r2SCAN run on TlTaV2O8 [Pnma, #62] finished: avg. Bader charge (Tl) = 0.87 e, avg. Bader charge (Ta) = 3.10 e, avg. Bader charge (V) = 2.29 e, avg. Bader charge (O) = -1.07 e
r²SCAN+rVV10 run on C20H24N2O6S2 [P-1, #2] finished: avg. Bader charge (C) = 0.12 e, avg. Bader charge (H) = 0.09 e, avg. Bader charge (O) = -1.33 e, avg. Bader charge (N) = -1.45 e, avg. Bader charge (S) = 3.13 e
r²SCAN+U+rVV10 run on V(OH)Cl [R3m] finished: avg. Bader charge (V) = 1.50 e, avg. Bader charge (O) = -1.33 e, avg. Bader charge (H) = 0.59 e, avg. Bader charge (Cl) = -0.75 e
r2SCAN run on Zr2Zn2In [Cmmm, #65] finished: avg. Bader charge (Zr) = 1.18 e, avg. Bader charge (Zn) = -0.76 e, avg. Bader charge (In) = -0.83 e